Calculated properties

Q: What does PBEsol + Landauer transport give for Ni_Cu substitution at the (101)[010] STGB in θ-CuAl₂ (1.08 solute atoms per nm²) (remark: the same calculation in r2SCAN missed its lab check on pure metals' clean boundaries; a lower structure of the clean boundary exists; may not be converged)?
A: The solute-induced increase in specific grain boundary resistance is 0.015 fΩ m², the specific resistance is 0.652 fΩ m², the average probability of electron reflection is 39.8 % and the Landauer G/A is 0.6094 ×10¹⁵ S/m².

Task: estimate the r2SCAN + Landauer transport result for phosphorus replacing molybdenum at a (112)[11̄0] symmetrical tilt boundary in C11b MoSi₂ (4.89 solute atoms per nm²) (remark: this method missed its lab check on pure metals' clean boundaries; may not be converged; sensitive to the cell, as the crystal has few channels).
Answer: solute-induced increase in specific grain boundary resistance 7.8 fΩ m², specific resistance 22.7 fΩ m², average probability of electron reflection 74.7 % and Landauer G/A 0.03295 ×10¹⁵ S/m²

Task: estimate the r2SCAN + Landauer transport result for Si substitutionals on Ti sites at the (101) TB in C54 TiSi₂ (1.24 solute atoms per nm², with a the shortest axis and c the longest) (remark: this method missed its lab check on pure metals' clean boundaries; may not be converged).
Answer: solute-induced increase in specific grain boundary resistance 0.306 fΩ m², specific resistance 1.29 fΩ m², average probability of electron reflection 45.3 % and Landauer G/A 0.3517 ×10¹⁵ S/m²

Task: estimate the LAK + Landauer transport result for an interstitial O atom at the asymmetrical (3 4̄ 0)/(2 1̄1 10) boundary of a Σ75 (52.2°) bicrystal of CsCl-type NiAl (site ranked 17 of 141 from the most stable by a learned potential, 0.81 solute atoms per nm²) (remark: the same calculation in r2SCAN missed its lab check on pure metals' clean boundaries; may depend on the cell's size; may not be converged).
Answer: solute-induced increase in specific grain boundary resistance 0.044 fΩ m², specific resistance 0.821 fΩ m², average reflection probability R for electrons incident from the (3 4̄ 0) grain 45.5 %, average reflection probability R for electrons incident from the (2 1̄1 10) grain 46.1 % and Landauer G/A 0.5578 ×10¹⁵ S/m²

Task: estimate the PBEsol with spin–orbit coupling + Landauer transport result for F at the Σ11 (113)[1-10] symmetric tilt grain boundary in fcc Ir (substituting for Ir, 8.16 solute atoms per nm²) (remark: the same calculation in r2SCAN missed its lab check on pure metals' clean boundaries; the solute changed the boundary's structure).
Answer: solute-induced increase in specific grain boundary resistance 0.499 fΩ m², specific resistance 0.831 fΩ m², average probability of electron reflection 61.7 % and Landauer G/A 0.7424 ×10¹⁵ S/m²

Q: What does r2SCAN + Landauer transport give for Ni at the (112̄2)[11̄00] symmetric tilt grain boundary in hcp Ru (substituting for Ru, 4.23 solute atoms per nm²) (remark: this method missed its lab check on pure metals' clean boundaries; may not be converged)?
A: The solute-induced increase in specific grain boundary resistance is 0.109 fΩ m², the specific resistance is 0.501 fΩ m², the average probability of electron reflection is 45.7 % and the Landauer G/A is 0.9117 ×10¹⁵ S/m².

Q: What does PBEsol + Landauer transport give for C at the asymmetric 33.6° grain boundary (-2 -13 5)/(-3 -3 2) (Σ33) in bcc Mo (lowest arrangement found, 5.73 solute atoms per nm²) (remark: the same calculation in r2SCAN missed its lab check on pure metals' clean boundaries; a lower structure may exist)?
A: The solute-induced increase in specific grain boundary resistance is 0.189 fΩ m², the specific resistance is 1.00 fΩ m², the average reflection probability R for electrons incident from the (2̄ 1̄3 5) grain is 56.1 %, the average reflection probability R for electrons incident from the (3̄ 3̄ 2) grain is 55.3 % and the Landauer G/A is 0.5558 ×10¹⁵ S/m².

Q: What does LAK + Landauer transport give for the CsCl-type RuAl Σ3 (112)[11̄0] symmetric tilt boundary with S replacing Al (1.15 solute atoms per nm²) (remark: the same calculation in r2SCAN missed its lab check on pure metals' clean boundaries; may not be converged)?
A: The solute-induced increase in specific grain boundary resistance is 0.026 fΩ m², the specific resistance is 0.723 fΩ m², the average probability of electron reflection is 49.7 % and the Landauer G/A is 0.6865 ×10¹⁵ S/m².

Task: estimate the r2SCAN + Landauer transport result for bcc W asymmetric Σ75 (3 4̄ 0)/(2 1̄1 10) GB, 52.2° misorientation, with interstitial O (site ranked 83 of 117 from the most stable by a learned potential, 0.66 solute atoms per nm²) (remark: this method missed its lab check on pure metals' clean boundaries).
Answer: solute-induced increase in specific grain boundary resistance 0.041 fΩ m², specific resistance 1.67 fΩ m², average reflection probability R for electrons incident from the (3 4̄ 0) grain 57.4 %, average reflection probability R for electrons incident from the (2 1̄1 10) grain 57.8 % and Landauer G/A 0.3457 ×10¹⁵ S/m²

Q: What does PBEsol + Landauer transport give for Al at the Σ9 symmetric tilt GB in fcc Cu with boundary plane (221) and tilt axis [11̄0] (substituting for Cu, 5.21 solute atoms per nm²) (remark: the same calculation in r2SCAN missed its lab check on pure metals' clean boundaries; the solute hardly binds there; the solute's site lies off the boundary plane; may not be converged)?
A: The solute-induced increase in specific grain boundary resistance is 0.058 fΩ m², the specific resistance is 0.304 fΩ m², the average probability of electron reflection is 25.8 % and the Landauer G/A is 0.8465 ×10¹⁵ S/m².

Task: estimate the r2SCAN + Landauer transport result for nitrogen at a Σ5 coincidence-site-lattice symmetric tilt boundary in fcc Rh, (210) plane and [001] tilt axis (interstitial, 1.24 solute atoms per nm²) (remark: this method missed its lab check on pure metals' clean boundaries; may not be converged).
Answer: solute-induced increase in specific grain boundary resistance 0.031 fΩ m², specific resistance 0.340 fΩ m², average probability of electron reflection 44.5 % and Landauer G/A 1.308 ×10¹⁵ S/m²

Task: estimate the r2SCAN + Landauer transport result for (110)-twinned MnP-type NiSi with Ni replaced by Ti at the twin boundary (1.47 solute atoms per nm²) (remark: this method missed its lab check on pure metals' clean boundaries; may not be converged).
Answer: solute-induced increase in specific grain boundary resistance 0.48 fΩ m², specific resistance 1.65 fΩ m², average probability of electron reflection 49.9 % and Landauer G/A 0.3029 ×10¹⁵ S/m²